compound & case & functional & remark & result \\
\hline
Zr(NEtMe)4 adsorbed on hydroxylated anatase TiO2(001), with 4.7 terminal OH per nm² & coverage 0.39 per nm², intact & HSE06-D3//r2SCAN+rVV10 & not checked against measurements; the gap nearly closes, so it's sensitive to the cell and method; the real surface's reconstruction is left out; at best metastable, as a reacted form is lower in r2SCAN+rVV10 & E$_{slab}$+ads − E$_{slab}$ − E$_{ads}$,free -1.27 eV \\
Hf(MeCp)2Me(OMe) adsorbed on Ru(0001), with a quarter layer of O in hcp hollows (2×2) & coverage 0.57 per nm², intact & rev-vdW-DF2 & not checked against measurements; at best metastable, as a reacted form is lower in r2SCAN+rVV10 & E$_{slab}$+ads − E$_{slab}$ − E$_{ads}$,free -1.42 eV \\
AlMe3 adsorbed on amorphous SiO2 with 4.1 Si-CH3 per nm² & coverage 0.69 per nm², intact & RPA@PBEsol//r2SCAN+rVV10 & not checked against measurements; one small patch, and a learned potential made the glass; counts from the monomer, though the vapour can be largely dimers; at best metastable, as a reacted form is lower in r2SCAN+rVV10 & E$_{slab}$+ads − E$_{slab}$ − E$_{ads}$,free -0.63 eV \\
hexafluoroacetylacetone (enol) adsorbed on amorphous Al2O3 with 7.2 OH per nm² & coverage 0.90 per nm², intact & RPBE-D3//r2SCAN+rVV10 & not checked against measurements; one small patch, and a learned potential made the glass; the surface is metastable, as it has a lower form & E$_{slab}$+ads − E$_{slab}$ − E$_{ads}$,free -1.04 eV \\
EtCOOH adsorbed on Si(100)-(2×1), with one H on each dimer atom & coverage 0.85 per nm², intact & HSE06-D3//r2SCAN+rVV10 & not checked against measurements; at best metastable, as a reacted form is lower in r2SCAN+rVV10 & E$_{slab}$+ads − E$_{slab}$ − E$_{ads}$,free -0.39 eV \\
EtOH adsorbed on fluorinated rutile SnO2(110), with 4.7 terminal F and 4.7 bridging F per nm² & coverage 0.78 per nm², intact & RPBE-D3//r2SCAN+rVV10 & not checked against measurements; depends on the slab's thickness & E$_{slab}$+ads − E$_{slab}$ − E$_{ads}$,free -0.52 eV \\
NMe3 adsorbed on bare RuO2(110) & coverage 0.85 per nm², intact & vdW-DF2 & the same calculation in r2SCAN+rVV10 missed its lab check & E$_{slab}$+ads − E$_{slab}$ − E$_{ads}$,free -1.56 eV \\
SiH(NMe2)3 adsorbed on bare monoclinic ZrO2(-111) & coverage 0.75 per nm², intact & RPBE-D3//r2SCAN+rVV10 & not checked against measurements & E$_{slab}$+ads − E$_{slab}$ − E$_{ads}$,free -1.41 eV \\
Ti(NEtMe)4 adsorbed on bare Cu(111) & coverage 0.67 per nm², intact & vdW-DF2 & the same calculation in r2SCAN+rVV10 missed its lab check & E$_{slab}$+ads − E$_{slab}$ − E$_{ads}$,free -0.86 eV \\
SiCl4 adsorbed on GaAs(100)-(2×2), ending in As-S pairs & coverage 0.78 per nm², intact & rev-vdW-DF2//r2SCAN+rVV10 & not checked against measurements & E$_{slab}$+ads − E$_{slab}$ − E$_{ads}$,free -0.46 eV \\
OH adsorbed on fluorinated β-Ga2O3(010), with 2.9 terminal F and 8.7 bridging F per nm² & coverage 0.73 per nm², intact & r2SCAN+rVV10 & not checked against measurements; the surface is metastable, as it has a lower form & E$_{slab}$+ads − E$_{slab}$ − E$_{ads}$,free -1.47 eV \\
SiMe4 adsorbed on a free monolayer of MoS2, with one top S in 16 missing & coverage 0.72 per nm², intact & r2SCAN+rVV10 & not checked against measurements & E$_{slab}$+ads − E$_{slab}$ − E$_{ads}$,free -0.40 eV \\
Mo(111) with adsorbed CH$_{3}$ & - & r2SCAN+rVV10//rev-vdW-DF2 & the same calculation in rev-vdW-DF2 missed its lab check & chemisorption or physisorption energy (negative if bound) -2.43 eV; formation energy referenced to gas-phase CH$_{4}$ and H$_{2}$ -0.08 eV \\
C$_{6}$H$_{6}$ on Si-terminated tetragonal MoSi$_{2}$(112) & - & rev-vdW-DF2 & this method missed its lab check & chemisorption or physisorption energy (negative if bound) -0.87 eV; formation energy referenced to gas-phase CH$_{4}$ and H$_{2}$ 5.49 eV \\
Ir(111) with adsorbed CH$_{3}$CHO & - & RPBE//rev-vdW-DF2 & the same calculation in rev-vdW-DF2 missed its lab check & chemisorption or physisorption energy (negative if bound) 0.11 eV; E$_{f}$ [CH$_{4}$(g)/H$_{2}$O(g)/H$_{2}$(g) reference] 2.81 eV \\
CO adsorbed on bare TiN(111), ending in Ti & coverage 1.08 per nm², intact & r2SCAN+rVV10 & this method missed its lab check; the slab's magnetism is unchecked; the slab's magnetism is probably much exaggerated & E$_{slab}$+ads − E$_{slab}$ − E$_{ads}$,free -3.35 eV \\
Si(OEt)4 adsorbed on hydroxylated hexagonal La2O3(0001), with 10.0 OH per nm² & coverage 0.83 per nm², intact & rev-vdW-DF2//r2SCAN+rVV10 & not checked against measurements; one of several forms of this termination; the surface is metastable, as it has a lower form & E$_{slab}$+ads − E$_{slab}$ − E$_{ads}$,free -1.32 eV \\
NF$_{3}$ adsorbed on hydroxylated wurtzite ZnO(10-10), with 3.0 terminal OH, 3.0 bridging OH and 3.0 H$_{2}$O per nm² & coverage 0.75 per nm², intact & RPBE-D3//r2SCAN+rVV10 & not checked against measurements; at best metastable, as a reacted form is lower in r2SCAN+rVV10 & E$_{slab}$+ads − E$_{slab}$ − E$_{ads}$,free -0.13 eV \\
CH$_{3}$CCH adsorbate on the NiAl(110) slab with mixed Al–Ni termination and a pre-existing Al adlayer of 12.8 atoms/nm² & 0.94 nm² cell & rev-vdW-DF2 & this method missed its lab check on clean surfaces & chemisorption or physisorption energy (negative if bound) -1.83 eV; change in adsorption energy relative to the clean surface (positive = weaker binding) 0.18 eV \\
Al(N(CH3)2)3 adsorbed on Al-terminated γ-TiAl(110) & - & optB88-vdW//rev-vdW-DF2 & the same calculation in rev-vdW-DF2 missed its lab check & chemisorption or physisorption energy (negative if bound) -2.75 eV; formation energy ΔE$_{f}$ with respect to solid aluminum and gaseous CH$_{4}$, NH$_{3}$ and H$_{2}$ 1.88 eV \\
iPrOH adsorbed on bare W(110) & coverage 0.88 per nm², intact & r2SCAN+rVV10 & this method missed its lab check & E$_{slab}$+ads − E$_{slab}$ − E$_{ads}$,free -1.22 eV \\
SiH$_{4}$ on the bare InP(110) surface & coverage 0.68 per nm², intact & rev-vdW-DF2//r2SCAN+rVV10 & the same calculation in r2SCAN+rVV10 missed its lab check & E$_{slab}$+ads − E$_{slab}$ − E$_{ads}$,free -0.30 eV \\
TaCl5 adsorbed on bare NiSi(010), in the setting Pnma, whose b is the shortest axis & coverage 0.89 per nm², intact & rev-vdW-DF2 & not checked against measurements; may include a relaxation of the slab itself; the thin slab distorts; the surface is metastable, as it has a lower form; at best metastable, as a reacted form is lower in r2SCAN+rVV10 & E$_{slab}$+ads − E$_{slab}$ − E$_{ads}$,free -1.99 eV \\
MoCl$_{5}$ on clean monoclinic WO$_{3}$(001) & coverage 0.92 per nm², intact & rev-vdW-DF2//r2SCAN+rVV10 & not checked against measurements & E$_{slab}$+ads − E$_{slab}$ − E$_{ads}$,free -1.18 eV \\
aniline adsorbed on bare monoclinic HfO2(-111) & coverage 0.76 per nm², intact & RPA+rSE@PBEsol//r2SCAN+rVV10 & not checked against measurements & E$_{slab}$+ads − E$_{slab}$ − E$_{ads}$,free -1.84 eV \\
NH2 adsorbed on bare β-Si3N4(0001) & coverage 0.67 per nm², intact & HSE06-D3//r2SCAN+rVV10 & not checked against measurements; the surface is metastable, as it has a lower form & E$_{slab}$+ads − E$_{slab}$ − E$_{ads}$,free -3.39 eV \\
NH3 adsorbed on bare bixbyite Y2O3(111) & coverage 0.52 per nm², intact & HSE06-D3//r2SCAN+rVV10 & - & E$_{slab}$+ads − E$_{slab}$ − E$_{ads}$,free -0.99 eV \\
Co(0001) with adsorbed CHCCHCO & - & rev-vdW-DF2 & this method missed its lab check & chemisorption or physisorption energy (negative if bound) -3.93 eV; E$_{f}$ [CH$_{4}$(g)/H$_{2}$O(g)/H$_{2}$(g) reference] 4.65 eV \\
AlMe3 adsorbed on amorphous InGaZnO4 with 6.9 OH per nm² & coverage 0.86 per nm², intact & RPBE-D3//r2SCAN+rVV10 & not checked against measurements; one small patch, and a learned potential made the glass; counts from the monomer, though the vapour can be largely dimers; the surface is metastable, as it has a lower form; at best metastable, as a reacted form is lower in r2SCAN+rVV10 & E$_{slab}$+ads − E$_{slab}$ − E$_{ads}$,free -1.47 eV \\
Al(CH$_{3}$CH(CH$_{2}$)CH$_{3}$)Cl$_{2}$/CoAl(110) (Al/Co-terminated) & - & RPBE//rev-vdW-DF2 & the same calculation in rev-vdW-DF2 missed its lab check; some starts fell apart, so it may be short-lived & chemisorption or physisorption energy (negative if bound) -0.50 eV; formation energy ΔE$_{f}$ with respect to solid aluminum and gaseous CH$_{4}$, HCl and H$_{2}$ 0.56 eV \\
atomically adsorbed chlorine on bare β-Mo$_{2}$N(001) & coverage 0.69 per nm² & rev-vdW-DF2 & the same calculation in r2SCAN+rVV10 missed its lab check; the surface is metastable, as it has a lower form; a bond of the surface opens & E$_{slab}$+ads − E$_{slab}$ − E$_{ads}$,free -4.18 eV; adsorption energy with respect to 1/2 Cl$_{2}$(g) -2.76 eV \\
Pt(111) with adsorbed CH$_{2}$CHI & - & rev-vdW-DF2 & this method missed its lab check & chemisorption or physisorption energy (negative if bound) -2.21 eV; E$_{f}$ [CH$_{4}$(g)/HI(g)/H$_{2}$(g) reference] 0.66 eV \\